Simulation summary

SrO₂ in I4/mmm
functional: GW (G₀W₀@r²SCAN)
calculated band gap: 5.9 eV

Ga₂O₃ in Ia-3
functional: r²SCAN
field gradient Vzz (O): -2.64 ×10²¹ V/m²
field gradient's asymmetry (O): 0.38
quadrupole coupling size (O): 1.63 MHz
highest NQR line (O): 0.477 MHz